{"formula": "Au3CuSn4(100)", "sg": "C2/m", "case": "thickness t = 11.0 Å", "xc": "PBE", "average nearest-neighbour interatomic distance [Å]": 2.691, "extent of the slab's atomic coordinates along the surface normal [Å]": 10.38, "minimum interatomic distance [Å]": 2.611}
{"formula": "AgAl(10-10)", "sg": "R-3m", "case": "thickness t = 6.7 Å", "xc": "PBEsol", "average nearest-neighbour interatomic distance [Å]": 2.660, "extent of the slab's atomic coordinates along the surface normal [Å]": 5.180, "minimum interatomic distance [Å]": 2.621}
{"formula": "vanadium disulfide (VS2)", "sg": "P-3m1", "case": "free-standing 2D crystal, 1L", "xc": "PBE+D3(BJ)", "average nearest-neighbour interatomic distance [Å]": 2.338, "thickness excluding van der Waals radii [Å]": 2.955, "cell parameter a [Å]": 3.138}
{"formula": "AsBCa(010)", "sg": "C2/m", "case": "thickness t = 3.6 Å", "xc": "r2SCAN", "average nearest-neighbour interatomic distance [Å]": 2.193, "extent of the slab's atomic coordinates along the surface normal [Å]": 2.351, "minimum interatomic distance [Å]": 1.584}
{"formula": "ordered InAs0.2Sb0.8(100)", "sg": "I-4m2", "case": "thickness t = 7.0 Å", "xc": "PBE", "average nearest-neighbour interatomic distance [Å]": 2.815, "extent of the slab's atomic coordinates along the surface normal [Å]": 5.263, "minimum interatomic distance [Å]": 2.678}
{"formula": "alpha-quartz SiO2", "sg": "P3221", "case": "(10-10) surface, 11.4 Å film", "xc": "PBEsol", "average nearest-neighbour interatomic distance [Å]": 1.588, "extent of the slab's atomic coordinates along the surface normal [Å]": 10.34, "minimum interatomic distance [Å]": 1.538}
{"formula": "LaLiO4V(100)", "sg": "P4/nmm", "case": "thickness t = 7.6 Å", "xc": "PBE", "average nearest-neighbour interatomic distance [Å]": 2.005, "extent of the slab's atomic coordinates along the surface normal [Å]": 6.109, "minimum interatomic distance [Å]": 1.732}
{"formula": "FeAl", "case": "(110) film, about 8 Å thick, with Ti for the outermost Al", "xc": "PBE", "average nearest-neighbour interatomic distance [Å]": 2.492, "thickness excluding van der Waals radii [Å]": 6.215, "substituent–host nearest-neighbor distance in the film [Å]": 2.486}